Computed values

1. inverse spinel zinc orthostannate (space group P4122), W in an interstitial position (W_i): r2SCAN meta-GGA (remark: the spin is unsure; a lower state may be missing; the guest may have taken a host atom's site) no. of unpaired e⁻ (charge +6) 0.0, no. of unpaired e⁻ (charge +5) 1, no. of unpaired e⁻ (charge +4) 2
2. GaAl7N8 (space group Cm), K in an interstitial position (K_i), an ordered alloy: r2SCAN meta-GGA (remark: a lower state may be missing) no. of unpaired e⁻ (charge +1) 0.0, no. of unpaired e⁻ (charge 0) 1
3. zinc-blende ZnS (space group F-43m), Cr in an interstitial position (Cr_i): r2SCAN meta-GGA (remark: a lower state may be missing) no. of unpaired e⁻ (charge +3) 3, no. of unpaired e⁻ (charge +2) 4, no. of unpaired e⁻ (charge +1) 5, no. of unpaired e⁻ (charge 0) 4, μ_Cr in the PAW sphere at defect charge state q = +3 2.82 μ_B, μ_Cr in the PAW sphere at defect charge state q = +2 3.33 μ_B
4. rhombohedral BaTiO3 (space group R3m), Ag on Ti's site: r2SCAN meta-GGA (remark: the spin is unsure) no. of unpaired e⁻ (charge +1) 0.0, no. of unpaired e⁻ (charge 0) 1, no. of unpaired e⁻ (charge -1) 2, no. of unpaired e⁻ (charge -2) 1, no. of unpaired e⁻ (charge -3) 0.0, μ_Ag in the PAW sphere at defect charge state q = 0 0.32 μ_B
5. rutile germanium dioxide, Mn-for-Ge substitution (MnGe): r2SCAN meta-GGA no. of unpaired e⁻ (charge 0) 3, μ_Mn in the PAW sphere at defect charge state q = 0 2.80 μ_B
6. Ga7AlAs8 (space group F-43m), Ag-for-Ga substitution (AgGa), an ordered alloy, on the 24g site with 4 As neighbours at a mean 2.46 Å: r2SCAN meta-GGA (remark: the spin is unsure) no. of unpaired e⁻ (charge 0) 2, no. of unpaired e⁻ (charge -1) 1, no. of unpaired e⁻ (charge -2) 0.0, μ_Ag in the PAW sphere at defect charge state q = 0 0.19 μ_B, μ_Ag in the PAW sphere at defect charge state q = -1 0.11 μ_B
7. MgZn3Se4 (space group P-43m), As-for-Mg substitution (AsMg), an ordered alloy: r2SCAN meta-GGA no. of unpaired e⁻ (charge +2) 1, no. of unpaired e⁻ (charge +1) 0.0, no. of unpaired e⁻ (charge 0) 1, no. of unpaired e⁻ (charge -1) 0.0, μ_As in the PAW sphere at defect charge state q = +2 0.07 μ_B, μ_As in the PAW sphere at defect charge state q = 0 0.35 μ_B
8. cubic yttrium oxide, Sr-for-Y substitution (SrY), on the 8a site with 6 O neighbours at a mean 2.28 Å: r2SCAN meta-GGA no. of unpaired e⁻ (charge +1) 0.0